Task: estimate the r²SCAN+SOC result for CaPdF4 [I4/mcm] (remark: The undoped crystal's own electrons and holes change the coefficient by 10 μV/K or more up to 10¹⁹ per cm³ at 900 K, and the second set's often at heavier doping and lower temperature too. Those values, of which some even have their sign reversed, hang on the gap, and on giving electrons and holes the same relaxation time. r2SCAN usually makes a gap too narrow. HSE06 gives these bands a gap of 3.42 eV; The holes are so heavy that they may hop rather than move in bands, which the calculation assumes).
Answer: undoped Seebeck coefficient (a, 900 K) -788 μV/K and undoped Seebeck coefficient (c, 900 K) -795 μV/K